Computed values

hydroxylated monoclinic ZrO2(-111) surface (4.5 bridging OH/nm²), surface Zr atom (bonded to 6 O, and to O of the adsorbate; 1.6 Å below the adsorbate-free surface's top heavy atom) beside reacted MeSO3H (split into CH3O3S (on Zr) and H (on O)), surface coverage 0.75 nm⁻² by r2SCAN on r2SCAN+rVV10 geometries (remark: other products may be lower) → ground-state Bader charge of Zr 2.66 e, final-state partial charge on Zr from Bader analysis, including the charge of the core hole 2.72 e
HZO [Pc], Y_Hf, polar orthorhombic phase, Hf and Zr in alternate (001) planes, charge -1, atom: Zr with 7 O at 2.04 to 2.31 Å, 3.7 Å from the defect by DFT-r2SCAN → ground-state Bader charge of Zr 2.66 e, change in Zr Bader charge relative to the perfect crystal -0.01 e
α-cristobalite SiO2(101) slab with single (Q3) silanols at a coverage of 4.9 nm⁻², Zr atom (in C11H24N3Zr; bonded to 3 N and 5 C, and to O of the surface) of reacted ZrCp(NMe2)3 (turned into C11H24N3Zr (with H from the slab, on O)), surface coverage 0.61 nm⁻² by r2SCAN on r2SCAN+rVV10 geometries (remark: other products may be lower) → ground-state Bader charge of Zr 2.37 e, final-state partial charge on Zr from Bader analysis, including the charge of the core hole 2.27 e, extra electrons in the adsorbate's Bader volumes with the core hole relative to the ground state (overestimate of charge transfer) 0.18
zirconium silicate [I4_1/amd], Va_O-Va_Si associate, in the q = -2 charge state by DFT-r2SCAN → Q_Zr (Bader, single atom at r = 3.3 Å from the defect centre) 2.72 e, Q_Si (Bader, single atom at r = 3.4 Å from the defect centre) 3.18 e, Q_O (Bader, single atom at r = 3.5 Å from the defect centre) -1.49 e, q_Bader(O) averaged over 2 atoms 3.7 Å from the defect center -1.49 e, q_Bader(Zr) averaged over 2 atoms 3.8 Å from the defect center 2.67 e, Q_O (Bader, single atom at r = 4.1 Å from the defect centre) -1.49 e